## MgZnO2 (space group P-6m2), +2% biaxial strain in the (0001) plane, other dimensions held
GLLB-SC results
theoretical E$_{gap}$: 2.84 eV
observed: Mg0.5Zn0.5O (alloy): band gap = 4.5 eV (film)

## rock-salt NaF, under 4.5 GPa pressure
GW (G₀W₀@PBEsol) results
theoretical E$_{gap}$: 11.14 eV
observed: NaF (NaCl structure, Fm-3m) at ambient pressure: band gap = 11.6 eV

## NiCuAl$_3$ intermetallic (space group P3m1, no. 156)
WC results
theoretical E$_{gap}$: 0.00 eV

## SiC (space group P3m1, no. 156), +2% strain applied along the [1$\bar{1}$00] axis
HSE06 results
theoretical E$_{gap}$: 1.50 eV
observed: unstrained SiC (3C): band gap = 2.3 eV (indirect; same value listed for 0 K and room temperature)